| Compound | Symmetry | System | Theory | Remark | Result |
|---|---|---|---|---|---|
| MgAlB4 | Immm | - | AM05 | - | density of states N(E) averaged over approximately EF ± 0.4 eV 0.142 states/eV per atom |
| Cu3CdO4 | #156 | - | PBE+D3(BJ) | - | density of states N(E) averaged over approximately EF ± 0.4 eV 0.909 states/eV per atom; spin polarization near the Fermi level -17.81 %; maximum spin magnetic moment on a single atom 0.362 Bohr magnetons |
| ordered ZrSe0.5Te1.5 | #156 | neutral vacant selenium site, 24-atom cell | PBE+D3(BJ) | - | density of states N(E) averaged over approximately EF ± 0.4 eV 0.446 states/eV per atom |
| Sc7Mg | #187 | - | LDA | doubtful | density of states N(E) averaged over approximately EF ± 0.4 eV 1.655 states/eV per atom |